First-principles data

1. α-cristobalite SiO2 (101) with silanol number αOH = 4.9 nm⁻² (single silanols), surface O atom (bonded to H and Si, and to Ga of the adsorbate; donating an H bond to O; level with the adsorbate-free surface's top heavy atom) beside intact adsorbed Ga2Cl6, at a coverage of 0.61/nm²: r2SCAN on r2SCAN+rVV10 geometries (remark: partly dissociated, with a bond stretched by over 18%) ground-state Bader charge of O -1.45 e, Bader charge of O with the core hole (hole charge included) -0.92 e
2. aqueous Hf–N bond cleavage by H2O in Hf(OH)3-NH2 (oxidized Hf nitride surface cluster), 3 extra explicit H2O, pure water, hydrolysis reaction: PBE0-D3(BJ)/SMD//B3LYP-D4 (remark: this method missed its lab check; includes the metal's uptake of water; the metal may hold too few waters) Gibbs free energy of the reactant complex relative to the separated reactants at 25 °C -108.6 kJ/mol, ΔG(separated reactants → TS) at 25 °C for Hf–N rupture -55.4 kJ/mol, relative free energy of the product complex (PC) at 25 °C, with the sum of the isolated reactants set to zero -94.6 kJ/mol
3. ordered Hf0.5Zr0.5O2 [#7], Sr_Hf-Ti_Hf, alloy with ordered site occupancies, energetically preferred defect structure taken separately for each charge: hybrid DFT (HSE06) (remark: the pair may not be bound; the supercell may bias an open shell's anisotropy; not checked against measurements) rate of change of the formation energy with equibiaxial tensile strain in (001), charge -3, Fermi level at the top of the valence band -244 meV/%, formation energy change per unit tensile strain under [100] uniaxial stress, q = -3, EF at the valence band maximum -29 meV/%
4. CaF2(111), ligand transfer F* + HCl → Cl* + HF, which hands Cl to a top Ca atom (originally bonded to 7 F), 1.52 nm² cell: HSE06-D3(BJ)//r2SCAN+rVV10 (remark: not checked against measurements) adsorption energy of the unreacted molecule (negative = exothermic) -0.47 eV, ΔE_rxn (separated reactants → separated products) -0.33 eV, reaction energy to the adsorbed products, referenced to the separated reactants, excluding desorption -0.71 eV, energy to desorb the gaseous product 0.39 eV
5. wurtzite ZnS with Ca on 33.3% of the cation sites, stress-free, one quasi-random Zn32Ca16S48 cell, single domain: DFT-PBEsol (remark: not checked against measurements) d33,f (clamped film, along c) 20.45 pm/V
6. W(110) slab with a p(2×1) array of O adatoms in threefold-coordinated hollows (½ monolayer), Si atom (in C3H9Si; bonded to 3 C, and to O of the surface) of the adsorbed product of the step SiMe3(NMe2) → SiMe3* + NMe2*, at a coverage of 0.88/nm²: RPBE ΔSCF on r2SCAN+rVV10 geometries (remark: its lab check passed, but had no case like this; the product may have lower forms) Si 2p3/2 BE (vs. EF, one-point calibration to experiment) 101.19 eV
7. reaction Ir(EtCp)(chd)* → Ir(cyclo[C(CHCH3)CHCHCHCH])(chd)* + H* on Ir(111) precovered with 5.6 NH per nm², 1.61 nm² cell, chd: 1,3-cyclohexadiene: harmonic transition-state theory on r2SCAN+rVV10//rev-vdW-DF2 (remark: the same calculation in rev-vdW-DF2 missed its lab check on clean surfaces' barriers; the layer rearranges into a lower form than its reference; the barrier may be too high, as the path starts above the reactants' lowest state; counts from the reactant's rearranged layer; the top may be too high, as its layer is in a higher form than the reactant's; the search may have missed a lower arrangement of the layer; may be too fast, as any rise to the separated fragments isn't counted) log10 k_fwd (s⁻¹) at 200 °C -0.2, log10 k_fwd (s⁻¹) at 300 °C 2.0, log10 k_fwd (s⁻¹) at 400 °C 3.6
8. AlP (F-43m) with 6.25% of the Al atoms replaced by C (1.5×10²¹ cm⁻³), without spin-orbit coupling, periodic arrangement of neutral dopant atoms, undoped bulk r2SCAN cell dimensions: HSE06 on r2SCAN geometries (remark: not checked against measurements) calculated mean height above the valence band edge of the majority-spin impurity band in the forbidden gap 1.78 eV, calculated in-gap impurity band minimum above the VBM (majority spin) 1.54 eV, calculated highest energy of the dopant-induced gap band in the majority spin channel with respect to the VBM 1.87 eV, occupancy of the majority-spin in-gap impurity band 99 %, in-gap IB weight on C (majority spin, ↑) 23 %, projection of the spin-up (majority) in-gap impurity band onto the atoms adjacent to C 40 %